First-principles data

1. Zr₄CN (Cmmm), +1% biaxial strain in the (010) plane: HSEsol calculated energy gap 0.00 eV